Computed values

1. amorphous Ga-Zn-O with Ga:Zn = 1:5, Zn atom (bonded to 4 O; 3.96 Å from the defect) at an O vacancy holding one H (charge +1; as H on metal; the missing O was bonded to 1 Ga and 2 Zn; nearest metals Zn at 1.7 Å, Zn at 1.9 Å, Ga at 2.4 Å, Zn at 2.8 Å and Zn at 2.8 Å): HSE06 on r²SCAN geometries (remark: such values missed their lab check; a learned potential made the glass) ⁶⁷Zn NQCC (C_Q) 24.3 MHz
2. Si(OEt)4 adsorbed on bare GaN(10-10), coverage 0.55 per nm², intact: ωB97M-V//r²SCAN+rVV10 (remark: not checked against measurements; partly dissociated, with a bond stretched by over 18%) adsorption energy E_ads (negative = exothermic) -3.84 eV
3. amorphous In-Zn oxide (In:Zn = 1:1), O atom (bonded to 2 In and 2 Zn; 3.78 Å from the defect) at interstitial H (charge -1; as a hydroxyl; nearest metals In at 2.5 Å, In at 2.7 Å, In at 2.8 Å, In at 2.8 Å and In at 3.1 Å): r2SCAN meta-GGA (remark: such values missed their lab check; a learned potential made the glass; it may ionize in a larger cell; metals trap two of the electrons, and in HSE06 such forms are almost never as stable as charge +1) ¹⁷O quadrupole coupling constant (C_Q) 2.04 MHz, quadrupolar asymmetry parameter ηQ 0.53
4. antiferrodistortive STO, Au_Ti defect, charge -2, spin 1/2, about C1 symmetry, nucleus: Ti with 6 O at 1.81 to 2.03 Å, 3.92 Å from the atom with the most spin: HSE06 hybrid DFT (remark: not checked against measurements; this charge is never the stable one; some of the distortion may be the host's own) e²qQ/h of ⁴⁷Ti -20.1 MHz, electric field gradient asymmetry parameter 0.20
5. the reaction Ni(tmeda)Cl2* → Ni(tmeda)Cl* + Cl* on Ni/Si-terminated NiSi(111) precovered with 5.2 Cl per nm², 1.54 nm² cell, tmeda: tetramethylethylenediamine: RPBE//rev-vdW-DF2 (remark: the layer rearranges into a higher form than its reference, and a lower one may exist; the search may have missed a lower arrangement of the layer; may be bound too weakly, as this method favours another spin; the reactant is unbound in this method, so this means little) energy barrier for the surface reaction from the adsorbed initial state 0.17 eV
6. tetragonal P4mm PbZr0.5Ti0.5O3(001) ferroelectric capacitor with Pd(001) electrodes under short-circuit boundary conditions, 16 cation planes thick, ending in (Zr,Ti)O2 below and PbO above, ordered alloy, fcc Pd strained to fit the film, single domain, at the bottom electrode: r²SCAN+rVV10 (remark: this method missed its lab check; sensitive to the k-mesh; sensitive to spin; an interface reacted; includes any change in the interface's bonding) n-type SBH difference between polarization states (away from minus toward the electrode) 1.26 eV, effective screening length of the metal–ferroelectric interface 0.069 Å
7. amorphous In-Zn oxide (In:Zn = 5:1), In atom (bonded to 5 O; 3.51 Å from the defect) at interstitial H (charge +1; as a hydroxyl; nearest metals Zn at 2.5 Å, In at 2.6 Å, In at 2.6 Å, In at 3.0 Å and Zn at 3.2 Å): r2SCAN meta-GGA (remark: not checked against measurements; a learned potential made the glass; without the cell's charged background, about 0.2 eV higher per unit of positive charge; with the core hole its sign may differ) initial-state chemical shift of the In 1s binding energy from its mean in the defect-free film -0.07 eV, defect-induced initial-state shift in the In 1s binding energy of the same atom 0.03 eV
8. clean rutile GeO2(110), ordered monolayer of the alcohol C4H10O (R-OH → RO* + H*, R = butyl, H* on a surface anion), 3.74 molecules/nm², 2 per cell: r²SCAN+rVV10 on rev-vdW-DF2 geometries (remark: not checked against measurements; sensitive to the slab's thickness; protons moved, so the layer isn't quite the equation's product) reaction energy per molecule relative to the uncoated surface and gas-phase molecules (negative = favorable) -1.93 eV
9. hydroxylated bixbyite-type Y2O3(111) (3.1 bridging OH nm⁻²), band of the umbrella of CH3 bonded to Si (3 modes per cell) at the reacting site after the step O-H* + SiMe3(NMe2) → O-SiMe3* + HNMe2, supercell cross-section 1.9 nm²: DFT (PBEsol) (remark: not checked against measurements; the product may have lower forms; rough, from few k-points) in-plane infrared intensity Ix + Iy per cell 98 km/mol
10. reaction Ni(iPr-amd)2* → Ni(CH3CH(CH2)NC(CH3)NCH(CH3)CH3)(iPr-amd)* + H* on Al/Ni-terminated NiAl(110) precovered with 1.8 CH3CH(CH2)CH3 per nm², 1.64 nm² cell, iPr-amd: N,N'-diisopropylacetamidinate: RPBE//rev-vdW-DF2 (remark: any barrier to entering the layer is left out) apparent activation energy relative to the gas-phase reactant 3.64 eV
11. N2O adsorbed on the clean Ni(111) surface, coverage 1.20 per nm², reacted: split into N2 (on Ni) and O (on Ni), 1 N-O bond opened: rev-vdW-DF2 (remark: the same calculation in r2SCAN+rVV10 missed its lab check; other products may be lower) energy change on reactive adsorption of the gas-phase molecule (negative if exothermic) -3.29 eV
12. bare (10-10) surface of wurtzite ZnO, reaction Ta(NMe2)5 → Ta(NMe2)4* + NMe2* (dissociative adsorption), periodic surface cell, 1.34 nm²: r²SCAN+rVV10 (remark: crowded by its periodic images) ZPE shift of the forward reaction barrier, from the adsorbed state -0.01 eV, zero-point vibrational contribution to the energy of the activated complex, relative to the separated reactants -0.04 eV
13. SiH3Br* → SiH3* + Br* on the Mo/Si-terminated (110) surface of tetragonal MoSi2: harmonic transition-state theory on optB88-vdW//rev-vdW-DF2 (remark: the same calculation in rev-vdW-DF2 missed its lab check on barriers; it probably has a faster way to split) log10(kf/s⁻¹) at 200 °C 11.8, log10(kf/s⁻¹) at 300 °C 11.9, log10(kf/s⁻¹) at 400 °C 12.0, log10 of the reverse reaction rate per site in s⁻¹ at unit coverages and 300 °C 10.2, common logarithm of the reaction probability per molecule striking the surface from the gas at 300 °C 0.0
14. Na-Al co-doped wurtzite ZnO with 8.33% Na and 8.33% Al on the cation sites, zero stress, single Zn40Na4Al4O48 SQS, homogeneous polarization switching via the nonpolar h-BN-like phase: DFT (PBEsol) (remark: the same calculation in r2SCAN+rVV10 missed its lab check; real films switch at far lower fields) homogeneous-switching coercive field from the path's steepest slope, forward 16.0 MV/cm, ideal coercive field from the steepest point of the switching energy profile, backward 16.4 MV/cm
15. O-vacancy defect near the interface of an amorphous ZrO2 film on amorphous Al2O3, 5.4 Å into the amorphous ZrO2 from interface 1, total charge 0, reaction: the O vacancy + H2 → 2 H on its cations: r²SCAN+rVV10 (remark: one path at one site in one model; the H2 is bound to the site; a doubtful saddle; no saddle lies above both ends; more than one step, with one saddle converged; not checked against measurements) transition-state energy, ETS, with the bare neutral site and H2 in the gas phase as the energy zero -0.06 eV
16. bare β-Mo2N(001), ordered monolayer of the thiol C8H18S (R-SH → RS* + ½ H2, R = octyl): BEEF-vdW on rev-vdW-DF2 geometries (remark: not checked against measurements; r2SCAN+rVV10's magnetism here may be an artefact; the uncoated surface has a lower, rebuilt form; a small difference, which magnifies errors) incremental reaction energy per added molecule (3.69 → 5.54 nm⁻², negative if exothermic) -1.4 eV
17. N on O's site near the interface of amorphous SiO2 on amorphous InGaZnO4, 3.0 Å into the amorphous InGaZnO4 from interface 1, at a site bonded to 1 Ga + 1 In + 2 Zn: HISS (remark: one site in one model; the glass itself may hold the carrier; includes a wider rearrangement of the stack; not converged with the cell's size; an unsure charge correction; the same calculation in HSE06 missed its lab check) Et − Ev (+5/-1), a-InGaZnO4 2.82 eV
18. a free-standing (110) film of 6 cation layers cut from rutile (P42/mnm) TiO2, 2×1 cell, bare, doped with 1 Hf for Ti per 38 Å² cell, dopants in the outermost cation layer: r²SCAN+rVV10 (remark: not checked against measurements) solution energy (taking up monoclinic HfO2 and giving off rutile TiO2) 0.698 eV per Hf, doping-induced shift of the dopant-side vacuum level relative to the far-side vacuum level 0.22 eV
19. HfNI2* + H* → HfNI* + HI* on HfN(100) (Hf/N termination): RPBE//rev-vdW-DF2 (remark: close to its periodic image, so may depend on the cell's size; freeing the products takes more than this barrier; the path's real top is probably higher; only an estimate, as no saddle converged; a reactant or product has no intact minimum) E_act vs. separately adsorbed reactants 3.20 eV
20. BSG dielectric containing four boron atoms per 15 silicon atoms (represented by Si30B8O72), one N2 molecule, at one cell's bottleneck, in a ring of 8 Si, 2 B and 10 O atoms, centred 1.86 Å from the nearest atom of the undisturbed glass, closest contact N to O 2.54 Å: r²SCAN+rVV10 (remark: not checked against measurements; the glass is a bond-switching model) permeation barrier (highest point on the lowest-barrier path through the glass, relative to the free gas) 1.06 eV, diffusion energy barrier ΔE_diff (top of the easiest pathway through the glass, with the lowest-energy site as zero) 1.38 eV, ΔE_ZPE for the barrier to permeation 0.05 eV
21. hydroxylated α-cristobalite SiO2(101) (single silanols, 4.9 OH/nm²), reaction O-AlMe(OH)* + H2O → O-Al(OH)2* + CH4 (co-reactant's ligand exchange; following O-H* + AlMe3 → O-AlMe2* + CH4 and then O-AlMe2* + H2O → O-AlMe(OH)* + CH4; the grafted Al is bonded to one O and one OH of the surface), slab area 1.63 nm² per cell: r²SCAN+rVV10 calculated gap between the highest occupied and lowest unoccupied levels of the unreacted thin slab (surface states included) 5.53 eV, calculated gap between the highest occupied and lowest unoccupied levels of the thin slab at the transition state (surface states included) 5.79 eV, calculated energy gap of the reacted thin slab including surface states once any gaseous product has left 6.16 eV
22. rupture of the Si–N linkage upon HF2⁻ attack on SiF3–N(SiH3)2 (a molecular model of silicon nitride) in aqueous media, explicit solvation by 6 further H2O, 1 mol dm⁻³ etchant, by an associative mechanism: PBE0-D3(BJ)/SMD//B3LYP-D4 (remark: this method missed its lab check; the change with temperature is unreliable; rough, as its top isn't a saddle; ωB97M-V's Si-N barriers are far below those from measured etch rates) log10 of the per-bond transition state theory rate in s⁻¹ at 80 °C in 1 M etchant 5.4
23. rock-salt magnesium oxide, Zr_Mg defect, charge 0, spin 1, about D4h symmetry, nucleus: O with 5 Mg at 2.02 to 2.14 Å and 1 Zr at 2.21 Å, 2.21 Å from the atom with the most spin, mean of 4 alike: PBEsol on HSE06 geometries (remark: a mean over unlike nuclei or directions) isotropic ¹⁷O HFCC -3.40 MHz, electron–nuclear dipolar coupling constant T for ¹⁷O (A∥ = A_iso + 2T) -3.16 MHz, eQV_zz/h at the ¹⁷O nucleus -0.97 MHz, Voronoi atomic spin population ρ 0.062 electrons
24. CO on GaAs(110) where each outermost Ga holds one OH and each outermost As holds one H, molecular adsorption, coverage 0.74 nm⁻²: r²SCAN+rVV10 (remark: the surface is metastable, as it has a lower form; at best metastable, as a reacted form is lower in r2SCAN+rVV10) surface deformation energy 0.01 eV, molecular deformation energy on adsorption 0.00 eV, interaction energy (E_int) of the distorted fragments, adsorbate and surface -0.20 eV, dispersion component of the adsorption energy from the nonlocal correlation functional -0.07 eV, ΔZPE_ads 0.02 eV, maximum adsorbate vibrational wavenumber (harmonic approximation) 2204 cm⁻¹
25. β-silicon nitride [P6_3/m], O_i–Hf_Si center, N↑ − N↓ equivalent to 1 μB at q = -1 and 0 μB at q = -2, higher-lying local minimum at q = -2: HISS (remark: one charge is never the lowest (negative U); such barriers missed their lab check, and real ones can be far lower) classical thermal barrier for electron capture from the 1D configuration-coordinate model, starting charge state -1 0.62 eV, nonradiative electron capture barrier in the Marcus approximation, charge state -1 before capture 0.92 eV, Marcus barrier height for hole trapping at the defect with charge -2 0.27 eV
26. thermal ALD of Pt on Pt(111) from Pt(CH3)2(CO)2, then CH3CH2OH, doses: 10 Pa for 2 s then 100 Pa for 10 s, with 5 s purges: a mean-field microkinetic model on RPBE//rev-vdW-DF2 (worse than guessing on published processes) (remark: this model missed its lab check; the model has no sink for the precursor's carbon, so any that stays limits growth; unlimited, CVD-like growth from an endless supply of gas, with solid C favoured) net Pt atom uptake per ALD cycle at 300 °C 100 atoms/nm², net Pt atom uptake per ALD cycle at 400 °C 1100 atoms/nm²
27. H interstitial in amorphous In-Si-O (In:Si = 14:1), charge -1, hydroxyl O bonded to In at 2.15 and 2.24 Å, next O at 1.72 Å from H: r2SCAN meta-GGA (remark: a learned potential made the glass; this method's wavenumbers just missed their lab check) ν_O-H (harmonic) 3290 cm⁻¹, R_O-H 0.985 Å, q_Bader(H) 0.60 e
28. five-coordinate site of ScF3(100), ligand transfer F* + AlCl(CH3)2 → CH3* + AlFCl(CH3), which hands CH3 to a top Sc atom (originally bonded to 5 F; already with 2 CH3 in place of as many F), 1.62 nm^2 surface supercell: r²SCAN+rVV10 difference in zero-point energy between the transition state and the adsorbed state (TS minus adsorbed) -0.02 eV, zero-point contribution to the energy of the transition state above the separated reactants 0.02 eV, zero-point vibrational energy correction to the adsorption energy before reaction 0.04 eV
29. α-phase Al2O3(0001), bare before modification, O replaced by 2 F, 7.3 per nm², recoil ejection of AlF from the surface, outward normal recoil of the entire AlF group, E = 8.51 eV (1 Al-O + 2 Al-F bonds to the substrate, Al depth 0.88 Å from the topmost atom), 1.37 nm² lateral cell, 0 K, 1 trajectory: r²SCAN molecular dynamics potential energy change at 8.84 fs 1.48 eV, potential energy change at 19.64 fs 3.30 eV, potential energy change at 33.35 fs 4.52 eV, potential energy change at 54.24 fs 5.18 eV, potential energy change at 77.17 fs 5.82 eV, potential energy change at 112.55 fs 6.04 eV
30. S vacancy with added Cl near the interface of amorphous SiO2 on monolayer MoS2, 1.5 Å from interface 1 in monolayer MoS2: r²SCAN+rVV10 (remark: one site in one model; shallow levels aren't counted) energetically favoured charge state with the Fermi level at the valence-band maximum of single-layer MoS2 1 e, equilibrium charge state (EF at the 1L-MoS2 CBM) 0.00 e
31. m-hafnia, Sc_Hf–In_Hf center, charge -1, spin 1/2, about C1 symmetry, nucleus: O with 1 Hf at 2.10 Å, 1 Sc at 2.10 Å, 1 In at 2.40 Å and 1 O at 2.40 Å, with the most spin: r²SCAN on HSE06 geometries (remark: a lower, rearranged state exists) eQV_zz/h at the ¹⁷O nucleus -11.9 MHz, Voronoi atomic spin population ρ 0.643 electrons
32. Cl on O's site in amorphous In-Ga-Zn oxide (In:Ga:Zn = 10:1:1), at an O site originally bonded to Ga at 1.86 Å, Ga at 1.87 Å, Zn at 1.97 Å: DD-PBE0 (remark: a learned potential made the glass; not checked against measurements; one site in one model) Fermi level, counted upwards from the conduction band minimum, at which the ion takes two electrons and parts into a neutral O vacancy and a distant ion (charge +1) 1.25 eV